Computed values

Sr+W co-substituted ZrO2 with the tetragonal P42/nmc structure (cation-site fractions: 6.25% Sr, 6.25% W), no applied stress, one SQS realization with cell contents Zr28Sr2W2O64; HSE06 on r²SCAN+rVV10 geometries (remark: not checked against measurements); calculated band gap Eg (counting any defect levels): 4.22 eV
amorphous oxide of In and Ga in the atomic ratio 1:1, O atom (bonded to 1 In and 2 Ga; 2.77 Å from the defect) at an O vacancy with one H 3.7 Å away (charge -1; as H on metal; the missing O was bonded to 1 In and 2 Ga; the metals nearest to the vacant site are In at 1.5 Å, In at 2.0 Å, In at 2.4 Å, In at 3.3 Å and Ga at 3.3 Å); LAK on r²SCAN geometries (remark: such values missed their lab check; a learned potential made the glass; it may ionize in a larger cell; metals trap two of the electrons, and in HSE06 such forms are almost never as stable as charge +1); ¹⁷O QCC (C_Q): 3.41 MHz
dimerized Ge(100)-(2×1) with one terminal Ge-F bond per dimer atom, etch step (*Ge)2(*GeF)GeF + H(g) → (*Ge)2GeHF + *GeF• (H• breaking the Ge-Ge dimer bond), 1.28 nm² surface cell; RPBE//r²SCAN+rVV10 (remark: not checked against measurements); reaction energy ΔEr (product relative to isolated reactants): -1.57 eV
bare (0001) surface of α-Al2O3, ordered monolayer of the carboxylic acid C8H8O2 (R-COOH → RCOO* + H*, R = benzyl, H* on a surface anion); rev-vdW-DF2 (remark: not checked against measurements; a small difference, which magnifies errors; at one density or more, includes a rearrangement of the surface); ΔE_rxn per additional molecule for a coverage change from 3.41 to 5.11 nm⁻² (exothermic if negative): -2.4 eV
amorphous In-Zn oxide (In:Zn = 1:5), O atom (bonded to 1 In and 3 Zn; 3.13 Å from the defect) at an O vacancy with one H 2.2 Å away (charge -1; as H on metal; the missing O was bonded to 4 Zn; the metals nearest to the vacant site are Zn at 1.6 Å, Zn at 1.6 Å, Zn at 1.9 Å, Zn at 2.3 Å and Zn at 3.4 Å); LAK on r²SCAN geometries (remark: such values missed their lab check; a learned potential made the glass; it may ionize in a larger cell; metals trap two of the electrons, and in HSE06 such forms are almost never as stable as charge +1); ¹⁷O QCC (C_Q): -2.17 MHz
Si, sulfur-selenium pair (S(Si)–Se(Si)), charge +1, spin 1/2, about C3v symmetry, nucleus: Si with 3 Si at 2.33 to 2.35 Å and 1 Se at 2.41 Å, 4.77 Å from the atom with the most spin, mean of 3 alike; HSE06 (remark: probably depends on the cell's size; sensitive to the k-mesh; the isotropic part lacks core polarization); A_iso(²⁹Si): -11.7 MHz; anisotropic ²⁹Si hyperfine constant b (A∥ = a + 2b): -4.50 MHz
single Y adatom on a freestanding 1T-PtSe2 monolayer; rev-vdW-DF2 (remark: depends on the cell's size; the same atoms are lower as another defect; not checked against measurements); binding energy of the free neutral atom to the sheet (positive if bound): 4.85 eV
pristine InAs(110), etch step Cl2(g) → Cl (on 1 As) + Cl (on 1 In) (Cl2 breaking its Cl-Cl bond), 1.57 nm² surface cell; RPBE//r²SCAN+rVV10 (remark: not checked against measurements); reaction energy ΔEr (product relative to isolated reactants): -2.15 eV
near-interface C dangling bond with three Si back-bonds at SiO2 on both polar faces of 4H-SiC, in model 2, 0.8 Å into the 4H-SiC from interface 2, the C face, (000-1), of 4H-SiC against SiO2, total charge 0, reaction: C• + H2 → C-H + H; LC-ωPBE (remark: one path at one site in one model; the same calculation in HSE06 missed its lab check); transition-state energy relative to the isolated neutral dangling bond and gas-phase H2: 1.03 eV; energy of the reaction-path end point relative to the neutral dangling bond and H2 at infinite separation: 0.72 eV; reaction energy referenced to isolated reactants, with the products fully separated: 0.02 eV
atomic O adsorbed on Ru(0001) precovered with 1.3 hfac per nm², 1.59 nm² cell, hfac: hexafluoroacetylacetonate; rev-vdW-DF2; sum of net atomic Bader charges over the adsorbate: -0.86 e; adsorption-induced work function shift Δφ: 0.05 eV; highest unscaled harmonic adsorbate frequency ω_max: 477 cm-1
non-crystalline In–Ga–Zn oxide with [In]:[Ga]:[Zn] = 1:3:2, O atom (bonded to 1 In, 1 Ga and 1 Zn; 2.62 Å from the defect) at an O vacancy (charge +2; the missing O was bonded to 1 In, 1 Ga and 2 Zn; nearest metals Ga at 1.9 Å, Zn at 2.3 Å, Zn at 2.3 Å, In at 2.8 Å and Zn at 3.4 Å); r2SCAN (remark: such values missed their lab check; a learned potential made the glass); ¹⁷O QCC (C_Q): 5.26 MHz; EFG tensor asymmetry: 0.75
Rh(CH2CHCH2)3 on Rh(211) with 7.9 preadsorbed O atoms per nm², surface cell area 1.78 nm²; rev-vdW-DF2; shortest adsorbate-surface Rh-Rh bond length: 2.75 angstrom; shortest C-Rh distance (adsorbate C, surface Rh): 2.10 angstrom; largest Rh-C bond length inside the adsorbate: 2.32 angstrom; largest C-C bond length inside the adsorbate: 1.49 angstrom
a Si dangling bond (backed by two O and one Si) near the interface of SiO2 on Si0.75Ge0.25(110) strained to Si, 1.4 Å into the amorphous SiO2 from interface 1, total charge 0, reaction: Si-H + HCl → Si-Cl + H2; HSE06 + transition-state theory with a kT/h prefactor (remark: one path at one site in one model; not checked against measurements); decadic logarithm of the forward rate constant in 1/s, corrected for zero-point energy, at 125 °C: -3.1; decadic logarithm of the forward rate constant in 1/s, corrected for zero-point energy, at 400 °C: 3.7
amorphous oxide of Ga and Zn in the atomic ratio 5:1, O atom (bonded to 3 Ga; 3.66 Å from the defect) at an O vacancy (charge +2; the missing O was bonded to 2 Ga and 1 Zn; nearest metals Ga at 1.6 Å, Ga at 2.4 Å, Zn at 2.8 Å, Ga at 3.4 Å and Ga at 3.6 Å); r2SCAN (remark: such values missed their lab check; a learned potential made the glass); ¹⁷O QCC (C_Q): 4.82 MHz; EFG tensor asymmetry: 0.39
a free-standing (0001) film of 7 cation layers cut from wurtzite (P63mc) AlN, 2×2 cell, with 3 × (OH⁻ added on the positive face and H⁺ added on the negative face), doped with 1 Ga for Al per 33 Å² cell, dopants in the outermost cation layer at the polarization's positive face; one-shot HSE06 on r²SCAN+rVV10 orbitals and geometries (remark: not checked against measurements); solution energy (taking up wurtzite GaN and giving off wurtzite AlN): 0.076 eV per Ga
gas-phase abstraction Ti(CH3CH(CH3)O)4 + CH3 → Ti(CH3CH(CH2)O)(CH3CH(CH3)O)3 + CH4; PBE0-D3(BJ)//ωB97X-D3(BJ) (remark: the same calculation in ωB97M-V missed its lab check on activation energies); enthalpy of the doublet transition state relative to the separated reactants at 298 K: 36.0 kJ/mol
a-HfO2 with F coverage of 6.7 nm⁻², C atom (bonded to 3 H and C; 0.5 Å above the adsorbate-free surface's top heavy atom) of intact adsorbed AlEt3, at a coverage of 0.84/nm²; HSE06 ΔSCF on r²SCAN+rVV10 geometries (remark: not checked against measurements; one small patch, and a learned potential made the glass; the surface is metastable, as it has a lower form); EB(C 1s) − EB(C 1s of C bonded to 3 H and C in gaseous AlEt3): -0.95 eV
non-crystalline In–Ga–Zn oxide with [In]:[Ga]:[Zn] = 3:1:1, O atom (bonded to 3 In at 2.09 to 2.17 Å), quenched structure 6, no defects; LAK on r²SCAN geometries (remark: such values missed their lab check; a learned potential made the glass); ¹⁷O QCC (C_Q): 4.86 MHz
gaseous SeOCl2, name: dichlorooxoselenium; G0W0@ωB97X-D3(BJ)//ωB97X-D3(BJ) (remark: not checked against measurements); binding energy of the occupied level numbered 10 from the HOMO, degenerate sets counted once: 21.6 eV; binding energy of the occupied level numbered 11 from the HOMO, degenerate sets counted once: 25.9 eV; binding energy of the occupied level numbered 12 from the HOMO, degenerate sets counted once: 26.9 eV; binding energy of the occupied level numbered 13 from the HOMO, degenerate sets counted once: 31.8 eV
zinc-blende BN, magnesium-hydrogen pair (Mg(B)–H(i)), charge -1, spin 1/2, about C3v symmetry, nucleus: N with 4 B at 1.54 to 1.61 Å, 1.83 Å from the atom with the most spin, mean of 3 alike; DD-PBE0 on HSE06 geometries (remark: this charge is never the stable one); isotropic part of the nitrogen-14 hyperfine tensor: 23.8 MHz; axial part b of the ¹⁴N hyperfine interaction (A∥ = a_iso + 2b): 3.05 MHz; ¹⁴N nuclear quadrupole coupling constant: 0.24 MHz; Voronoi spin population of the atom: 0.053 electrons
the reaction ScBr3* → ScBr2* + Br* on Al/Sc-terminated Al3Sc(111) precovered with 10.3 H per nm², 1.16 nm² cell; harmonic transition-state theory on RPBE//rev-vdW-DF2 (remark: the barrier may be too high, as the path starts above the reactants' lowest state; no saddle was found on the path; may be too fast, as any rise to the separated fragments isn't counted); lg(k_fwd/s⁻¹) at 200 °C: 2.7; lg(k_fwd/s⁻¹) at 300 °C: 4.6; lg(k_fwd/s⁻¹) at 400 °C: 6.0; log10 of the reactive sticking coefficient at 300 °C, neglecting site blocking by the layer: -2.2
chlorine-covered germanium (110) surface, neutral N atom on Ge's site, 1.36 nm² surface cell; RPBE//r²SCAN+rVV10 (remark: r2SCAN+rVV10 missed its lab check; includes a rearrangement of the surface; includes the strain of a crowded layer; other bonds change too; the dopant has lost some of that site's bonds); total-energy difference E_surface layer − E_6th layer: -0.71 eV
rhodium cluster (n = 3) on a bare RuO2(110) substrate, putative global minimum, unreacted with the surface; r²SCAN+rVV10 (remark: this method missed its lab check; the intact adatom is only metastable; the slab's magnetism may be an artefact; its magnetic state differs between methods); Eb/n relative to isolated adatoms (positive = attractive): 0.85 eV; energy required to detach a single atom from the cluster onto the bare surface as an isolated adatom: 1.61 eV
non-crystalline In–Ga–Zn oxide with [In]:[Ga]:[Zn] = 5:1:3, In atom (bonded to 6 O; 3.71 Å from the defect) at interstitial H (charge -1; as H on metal; nearest metals In at 1.8 Å, In at 2.0 Å, Zn at 2.5 Å, Zn at 2.7 Å and In at 2.9 Å); r2SCAN (remark: not checked against measurements; a learned potential made the glass; usually not the lowest form at this charge; without the cell's charged background, about 0.2 eV higher per unit of positive charge; with the core hole its sign may differ); initial-state ΔBE(In 1s) vs. the In mean in the defect-free film: -0.25 eV; In 1s binding energy shift in the initial-state approximation, relative to the same atom without the defect: -0.06 eV
tausonite (TiSrO3), lithium dopant on a titanium site (Li(Ti)); r²SCAN with HSE06 band edges (remark: the host's gap is unsure; the carriers probably lie mostly on the host's atoms); donor level (1+/0) above Ev: 0.58 eV; donor level (1+/0) below Ec: 2.75 eV
Cr at the Σ11 (113)[1-10] symmetric tilt grain boundary in fcc Ir, substituting on the most compressed Ir site, one solute atom per 0.86 nm²; r2SCAN (remark: this method missed its lab check); segregation energy ΔE_seg from a bulk Ir substitutional site (negative if bound): 0.00 eV
bare W(110) surface, band of the antisymmetric Mo-F stretch of F bonded to Mo and W (mixed with the W-F stretch of F bonded to Mo and W; 2 modes per cell) at the reacting site after the step MoF6 → MoF5* + F*, cell area 1.1 nm²; r²SCAN+rVV10 (remark: such values missed their lab check in r2SCAN+rVV10; the product may have lower forms); harmonic frequency ω of the band's lowest-frequency mode: 477 cm-1; ω_harm (highest mode of the band): 504 cm-1
formation of Ru(SiCl3)Cl(CO)3 from RuCl2(CO)3 and SiCl2 via gas-phase insertion; PW6B95-D3(BJ)//ωB97X-D3(BJ) (remark: the same calculation in ωB97M-V missed its lab check on transition metals' reaction enthalpies); enthalpy of reaction at 298 K: -281.6 kJ/mol
diffusion of Th along the Ir(111)–α-Al2O3(0001) coincidence boundary, Al2O3 being Al-terminated, 3:1 lattice match, 30° rotation, strains of -1.1% and -1.1% in Al2O3; RPBE (remark: the same calculation in r2SCAN missed its lab check; an idealized interface; the cell's two interfaces act on each other across the thin layer); energy of the segregated solute minus that at its most stable site in bulk Ir: -3.06 eV
gas-phase dissociation Ti(OEt)2 → Ti(OEt) + OEt; CCSD(T)//ωB97X-D3(BJ) (remark: not checked against measurements; a ground state's spin is unsure; a structure keeps a stray imaginary mode); bond cleavage energy at 0 K: 5.27 eV
low-density a-InGaZnO4 model with ρ = 4.75 g·cm⁻³, O atom (bonded to 1 Ga and 2 Zn; 3.98 Å from the defect) at interstitial H (charge -1; as a hydroxyl; nearest metals In at 2.5 Å, Zn at 2.7 Å, Zn at 2.7 Å, In at 3.6 Å and Ga at 3.6 Å); r2SCAN (remark: such values missed their lab check; a learned potential made the glass; metals trap two of the electrons, and in HSE06 such forms are almost never as stable as charge +1); ¹⁷O QCC (C_Q): 4.56 MHz; EFG tensor asymmetry: 0.61
Si-Si back-bond oxidation of edge SiHF-Si on an H-saturated Si10 cluster mimicking a (100) silicon face, by peroxyacetic acid and HF in water, single-step oxidation, alternative to the lowest path found, 3 added explicit waters, 1 M preassembled etchant; r²SCAN-D4/SMD//B3LYP-D4 (remark: this method missed its lab check); maximum Gibbs energy rise from the reactants or any minimum to a later transition state at 25 °C: 50.2 kJ/mol